DFT results

Q: What does r²SCAN+rVV10 give for a bilayer of WSSe (S-W-Se from the bottom) on MoSSe (S-Mo-Se from the bottom) in AbA CbC stacking (stacking sequence read from the bottom up, capital letters denote anions, lattice-matched by strain) (remark: not checked against measurements)?
A: The vacuum-aligned VBM at Γ (upper-side vacuum) is -4.695 eV, the wavefunction weight on layer 1 from the bottom at the valence band edge E_v is 78 %, the wavefunction weight on layer 2 from the bottom at the valence band edge E_v is 22 %, the K-valley conduction band edge E_c relative to the vacuum level on the upper side is -3.466 eV, the layer 1 character of the conduction-band minimum (bottom layer = 1) is 0.00 % and the layer 2 character of the conduction-band minimum (bottom layer = 1) is 100 %.

Task: estimate the rev-vdW-DF2 with spin-orbit coupling result for the ML BN/ML Ga₂Se₃ vdW heterostructure (Ga₂Se₃ in the polar α-In₂Se₃ phase) (√7×√7 on √3×√3 cells, rotated by 11°, the polar layer strained to fit, the polar layer's dipole away from BN, which lies on its sixfold side) (remark: not checked against measurements).
Answer: valence band maximum relative to the vacuum above (at K in the supercell's folded zone) -5.994 eV, wavefunction weight on layer 1 from the bottom at the valence band edge E_v 14 %, wavefunction weight on layer 2 from the bottom at the valence band edge E_v 86 %, E_CBM at the supercell Γ point with the upper vacuum level set to zero -5.124 eV, layer 1 character of the conduction-band minimum (bottom layer = 1) 99 % and layer 2 character of the conduction-band minimum (bottom layer = 1) 1 %

Task: estimate the rev-vdW-DF2 with spin-orbit coupling result for AbA-BcB-CbC-BcB-stacked 4-layer WS₂ (stacking notation starts at the bottom, capitals mark anions) (remark: not checked against measurements).
Answer: vacuum-aligned VBM at Γ (upper-side vacuum) -5.391 eV, wavefunction weight on layer 1 from the bottom at the valence band edge E_v 9 %, wavefunction weight on layer 2 from the bottom at the valence band edge E_v 40 %, wavefunction weight on layer 3 from the bottom at the valence band edge E_v 41 %, wavefunction weight on layer 4 from the bottom at the valence band edge E_v 10 % and CBM energy at 0.53 of the distance from Γ to K, referenced to the top-surface vacuum level -4.362 eV

Task: estimate the rev-vdW-DF2 with spin-orbit coupling result for an antiparallel bilayer of WS2 on MoS2 in AbA CbC stacking (sites lettered from the bottom, anions in capitals, strained to a common lattice) (remark: not checked against measurements).
Answer: vacuum-aligned VBM at Γ (upper-side vacuum) -5.638 eV, wavefunction weight on layer 1 from the bottom at the valence band edge E_v 41 %, wavefunction weight on layer 2 from the bottom at the valence band edge E_v 59 %, K-valley conduction band edge E_c relative to the vacuum level on the upper side -4.401 eV, layer 1 character of the conduction-band minimum (bottom layer = 1) 100 % and layer 2 character of the conduction-band minimum (bottom layer = 1) 0.00 %

Q: What does rev-vdW-DF2 with spin-orbit coupling give for a stack of MoSe2, WSe2 and WSe2 (bottom to top) in AbA BaB CbC stacking (sites lettered from the bottom, anions in capitals, strained to a common lattice) (remark: not checked against measurements)?
A: The VBM at K relative to the vacuum level above is -5.044 eV, the wavefunction weight on layer 1 from the bottom at the valence band edge E_v is 2 %, the wavefunction weight on layer 2 from the bottom at the valence band edge E_v is 97 %, the wavefunction weight on layer 3 from the bottom at the valence band edge E_v is 1 %, the CBM energy at 0.56 of the distance from Γ to K, referenced to the top-surface vacuum level is -4.084 eV and the layer 1 character of the conduction-band minimum (bottom layer = 1) is 40 %.

Task: estimate the rev-vdW-DF2 with spin-orbit coupling result for 2L ZrSe₂ with parallel AbC BcA stacking (stacking notation starts at the bottom, capitals mark anions) (remark: not checked against measurements; rough, as the gap is nearly or fully closed).
Answer: vacuum-aligned VBM at Γ (upper-side vacuum) -5.548 eV, wavefunction weight on layer 1 from the bottom at the valence band edge E_v 50 %, wavefunction weight on layer 2 from the bottom at the valence band edge E_v 50 %, conduction band minimum at M relative to the top vacuum level -5.437 eV, layer 1 character of the conduction-band minimum (bottom layer = 1) 50 % and layer 2 character of the conduction-band minimum (bottom layer = 1) 50 %

Q: What does LDA give for a parallel two-layer stack with GaSe (AbbA sites) below and SnSe₂ (CaB sites) above (stacking sequence read from the bottom up, capital letters denote anions, lattice-matched by strain) (remark: not checked against measurements)?
A: The VB edge position relative to E_vac on the upper side is -5.791 eV and the conduction band edge E_c relative to the vacuum level on the upper side is -5.432 eV.

Task: estimate the rev-vdW-DF2 result for a 4-layer stack of BN in Ab Bc Ca Ab stacking (sites lettered from the bottom, anions in capitals) (remark: not checked against measurements).
Answer: VB edge position relative to E_vac on the upper side -5.622 eV and conduction band edge E_c relative to the vacuum level on the upper side -1.593 eV

Q: What does HSE06 on r²SCAN+rVV10 geometries give for Janus MoSSe (Se-Mo-S from bottom to top) on monolayer WSe₂ with AbA BaB stacking (stacking sequence read from the bottom up, capital letters denote anions, lattice-matched by strain) (remark: not checked against measurements)?
A: The VBM at K relative to the vacuum level above is -6.238 eV, the wavefunction weight on layer 1 from the bottom at the valence band edge E_v is 96 %, the wavefunction weight on layer 2 from the bottom at the valence band edge E_v is 4 %, the K-valley conduction band edge E_c relative to the vacuum level on the upper side is -4.587 eV, the layer 1 character of the conduction-band minimum (bottom layer = 1) is 0.00 % and the layer 2 character of the conduction-band minimum (bottom layer = 1) is 100 %.

Q: What does HSE06 on r²SCAN+rVV10 geometries give for a 3-layer stack of GaSe in AbbA CaaC AccA stacking (stacking notation starts at the bottom, capitals mark anions) (remark: not checked against measurements)?
A: The VBM vs. upper vacuum level (at 0.12 of Γ→M) is -5.813 eV, the wavefunction weight on layer 1 from the bottom at the valence band edge E_v is 26 %, the wavefunction weight on layer 2 from the bottom at the valence band edge E_v is 50 %, the wavefunction weight on layer 3 from the bottom at the valence band edge E_v is 23 %, the Γ-valley conduction band edge E_c relative to the vacuum level on the upper side is -3.565 eV and the layer 1 character of the conduction-band minimum (bottom layer = 1) is 29 %.

Task: estimate the optB86b-vdW result for the ML WS₂/ML Al₂Se₃ vdW heterostructure (Al₂Se₃ in the polar α-In₂Se₃ phase) (30°-twisted 2×2-on-√3×√3 heterostructure, misfit strain in the polar layer, its octahedral side in contact, its dipole directed away from WS₂) (remark: not checked against measurements).
Answer: VB edge position relative to E_vac on the upper side -5.892 eV and conduction band edge E_c relative to the vacuum level on the upper side -4.928 eV

Task: estimate the HSE06 on r²SCAN+rVV10 geometries result for monolayer NbOBr₂ in the NbOI₂ structure (+2% in-plane biaxial strain, relaxed starting from a polar phase) (remark: not checked against measurements).
Answer: valence band maximum relative to the vacuum above (at X) -6.338 eV and Y-valley conduction band edge E_c relative to the vacuum level on the upper side -4.409 eV